DFT results

Crystal & System & Theory & Remark & Effective coordination number of Hf & Largest displacement of Hf from its ideal site [Å] & Mean bond length of W [Å] & Shortest bond of W [Å] & Effective coordination number of W & Largest displacement of W from its ideal site [Å] \\
\hline
SrHfO$_{3}$ perovskite (1 W_Hf + 1 Sr vacancy per 8 f.u.) & most stable of the configurations tested, unstressed, P1 space group & r²SCAN+rVV10 & not checked against measurements & 5.9 & 0.09 & 1.930 & 1.904 & 6 & 0.03 \\